Task: estimate the anisotropic Eliashberg theory in r2SCAN result for cubic LiNi2Si [No. 225].
Answer: Tc (anisotropic Eliashberg, r2SCAN) 0.0 K